When a surface Hf atom (bonded to 6 O, and to Cl of the adsorbate; 1.4 Å below the adsorbate-free surface's top heavy atom; one of 3 alike) beside the adsorbed product of the step HfCl4 → HfCl3* + Cl* on clean (1̄11) face of HfO₂ in the monoclinic phase (coverage 0.76 per nm²) is calculated with r²SCAN on r²SCAN+rVV10 geometries (remark: the product may have lower forms), the atoms-in-molecules (AIM) charge on Hf in the ground state is 2.62 e, the net Bader charge of the core-ionized hafnium atom, core-hole charge included is 2.75 e and the full span of initial-state Hf 4f7/2 XPS shifts within the set of like atoms (highest − lowest) is 0.26 eV.